PBEsol gives CsRbPb2Br6 (P4/mmm) a volume of 40.4 Å³/atom.
mBEEF predicts that URuGa (#189) has a magnetic moment of 0.63 μB/atom.
SevenNet-l3i5+D3(BJ) (machine-learned potential) predicts that H8TiP2F6 (#164) has an elastic constant C44 of 13.46 GPa and a Poisson's ratio (Hill average) of 0.360.
r2SCAN gives InAl4P2As3 (#119) a bulk modulus of 77 GPa.
PBEsol predicts that Mn4Ni5 (#139) (under biaxial strain of -1.5% in the (001) plane) (remark: not the ground state) has a strain normal to the (001) plane of 1.769 %.
r²SCAN+D3(BJ) gives VSnS3Se (#156) a volume of 20.6 Å³/atom.
r2SCAN gives TaRh2 (I41/amd) a density of states within about 0.4 eV of the Fermi level of 0.537 states/eV per atom and an energy relative to the Pnma structure of -13.42 meV/atom.
r2SCAN gives Pt2CoPdNi4Si4 (Amm2) (+1% biaxial strain in the (001) plane) a volume of 12.3 Å³/atom.